Computed values

Within hybrid DFT (HSE06), Er replacing Mg in Mg$_3$CdTe$_4$ (P$\bar{4}$3m) (atomically ordered alloy) is found to have a nearest-neighbor Er-Te distance (charge state +1) of 2.92 angstrom, a displacement of Er from the lattice site in charge state +1 of 0.01 angstrom, a nearest-neighbor Er-Te distance (charge state -1) of 2.94 angstrom and a displacement of Er from the lattice site in charge state -1 of 0.35 angstrom.